First-principles data

Compound & Space group & Case & Functional & Remark & Local moment on the N atom (charge +4, in its PAW sphere) [μB] & Local moment on the N atom (charge 0, in its PAW sphere) [μB] \\
\hline
stibnite Sb2S3 & Pnma & interstitial N & r2SCAN+rVV10 & the spin is unsure; a lower state may be missing & 0.20 & 0.21 \\